Calculations on a Zn atom (bonded to 4 O; 3.61 Å from the defect) at an O vacancy holding one H (charge -1; as H on metal; the missing O was bonded to 2 Ga and 1 Zn; nearest metals Ga at 1.6 Å, Zn at 1.6 Å, Ga at 1.9 Å, Zn at 3.6 Å and Ga at 3.8 Å) in InGaZnO4 in the amorphous state with r²SCAN (remark: not checked against measurements; a learned potential made the glass; metals trap two of the electrons, and in HSE06 such forms are almost never as stable as charge +1; includes a lasting rearrangement of the glass; without the cell's charged background, about 0.2 eV higher per unit of positive charge; with the core hole its sign may differ) yield an initial-state contribution to the Zn 1s binding energy shift from the average over Zn atoms in the defect-free film of -0.11 eV and an initial-state Zn 1s core-level shift (CLS) from the same atom's binding energy in the pristine structure of 0.03 eV.